DFT results

Task: estimate the BLYP result for a neutral As vacancy in Al4P3As (Amm2) (under -1% of biaxial strain in the (001) plane, 32-atom cell).
Answer: total spin moment per cell 0.979 μ_B and largest local magnetic moment (spin contribution) 0.234 μ_B